Calculations on the reaction Cl* + H* → HCl(g) (recombinative desorption) at neighbouring atoms of two dimers in one row (Ge-Cl and Ge-H) on otherwise H-covered Si(001)-2×1, with its top three layers of Ge (2.36 nm² cell) with rev-vdW-DF2//r2SCAN+rVV10 (remark: r2SCAN+rVV10 missed its lab check on barriers; the saddle may be that of another motion) yield an activation barrier of 1.72 eV, a reverse barrier (from the adsorbed products) of 0.12 eV and an overall barrier (largest rise from any state to a later one, desorption included) of 1.93 eV.

With RPBE//r2SCAN+rVV10, we obtain for the reaction Si3H8(g) → Si2H5* + SiH3* (dissociative adsorption; the two halves go to facing atoms of two dimer rows) at whichever two nearby dimer atoms give the lowest path (bare Si and bare Si) on clean Si(001)-2×1 (2.36 nm² cell) (remark: r2SCAN+rVV10 missed its lab check on barriers; a lower path may exist; a state with two lone dangling bonds may have a lower, spin-polarized form; its electronic state is in doubt) an activation barrier (from the adsorbed state) of 1.20 eV, a transition-state energy (relative to the separated reactants) of 1.39 eV, a reverse barrier of 2.58 eV and an overall barrier (largest rise from any state to a later one) of 1.39 eV.

With ωB97M-V//r2SCAN+rVV10, we obtain for the etch step (*O)3Si(OH) + HBr(g) → (*O)3SiBr + H2O(g) (HBr replacing OH) on amorphous SiO$_2$ surface with an OH density of 4.1 nm⁻² (at a site where one Si atom starts bonded to O at 1.59, O at 1.61, O at 1.64, O at 1.65 Å, 1.45 nm² cell) (remark: r2SCAN+rVV10 missed its lab check on barriers; a lower path may exist; one patch of a glass that a learned potential made; one site of one small amorphous model; the surface is metastable, as it has a lower form) an activation barrier (from the adsorbed state) of 1.24 eV, a transition-state energy (relative to the separated reactants) of 0.89 eV, a reverse barrier (from the adsorbed products) of 0.55 eV and an overall barrier (largest rise from any state to a later one, desorption included) of 1.24 eV.

With ωB97M-V//r2SCAN+rVV10, we obtain for the reaction C5H13O2Si* + H2 → C5H14O2Si + H* at a full inhibitor layer of trimethoxy(propyl)silane (bound by Si(nPr)(OMe)3 + H* → SiC5H13O2* + CH4O; 2.0 per nm²) on amorphous TiO$_2$ surface with an OH density of 4.1 nm⁻² (1.46 nm² cell) (remark: r2SCAN+rVV10 missed its lab check on layers' densities and losses; one patch of a glass that a learned potential made) an activation barrier (from the adsorbed state) of 2.47 eV, a transition-state energy (relative to the separated reactants) of 2.33 eV, a reaction energy (from the separated reactants to the adsorbed products) of 1.31 eV, a reaction energy (from the separated reactants to the separated products) of 2.50 eV, a reaction energy (from the separated reactants to the separated products, with the surface annealed) of 2.44 eV and a desorption energy of the gaseous product of 1.19 eV.

With rev-vdW-DF2//r2SCAN+rVV10, we obtain for the reaction N-H* + GeCl4 → N-GeCl3* + HCl on amorphous Si2N2O with 1.7 NH2, 3.4 OH and 3.4 NH per nm² (1.18 nm² cell) (remark: r2SCAN+rVV10 missed its lab check on barriers; includes a surface proton's move; its edge-sharing tetrahedra may be unusually reactive; one patch of a glass that a learned potential made; the slab has a lower form) an activation barrier (from the adsorbed state) of 0.69 eV.

With optB88-vdW//r2SCAN+rVV10, we obtain for the reaction RuCpEt(CO)2 → Ru(C5H5)Et(CO)* + CO (RuCpEt(CO)2 = dicarbonyl(cyclopentadienyl)(ethyl)ruthenium) on hydroxylated monoclinic ZrO2(-111), with 4.5 bridging OH per nm² (1.33 nm² cell) (remark: r2SCAN+rVV10 missed its lab check on barriers) an activation barrier (from the adsorbed state) of 1.85 eV and a transition-state energy (relative to the separated reactants) of 0.90 eV.

With r2SCAN+rVV10, we obtain for the reaction Hf(NEtMe)4 → HfC12H32N4(H)* (in which the surface's O-H bond parts, with what it took from the surface in brackets; Hf(NEtMe)4 = tetrakis(ethylmethylamido)hafnium) at a full inhibitor layer of acetylacetone (enol) (bound by Hacac + OH* → C5H7O2* + H2O; 3.3 per nm²), less one molecule per cell, on amorphous HfO2 with 6.7 OH per nm² (1.19 nm² cell) (remark: not checked against measurements; crowded by its periodic images; one patch of a glass that a learned potential made) an activation barrier (from the adsorbed state) of 1.05 eV.

With optB88-vdW//r2SCAN+rVV10, we obtain for the reaction BuNH2 → C4H10N* + H* (by C-H scission; BuNH2 = butylamine) on bare copper(111) (0.88 nm² cell) (remark: r2SCAN+rVV10 missed its lab check on barriers) an activation barrier (from the adsorbed state) of 1.29 eV and a transition-state energy (relative to the separated reactants) of 0.19 eV.